DFT-r2SCAN run on YAgOS (No. 54) (remark: has imaginary modes) finished: electronic part of the relative permittivity (εel) = 6.25, n = 2.50, optical anisotropy Δn = 0.090, sub-bandgap reflectance = 0.184, electronic polarisability = 10.5 Å³ per formula unit, highest polar longitudinal optical phonon frequency = 585 cm^-1
r2SCAN+U and HSE06 run on BaInMoF6 (barium indium molybdenum fluoride) (No. 147) (remark: has imaginary modes) finished: electronic part of the relative permittivity (εel) = 2.87, n = 1.69, optical anisotropy Δn = 0.053, sub-bandgap reflectance = 0.066, electronic polarisability = 14.6 Å³ per formula unit, highest polar longitudinal optical phonon frequency = 508 cm^-1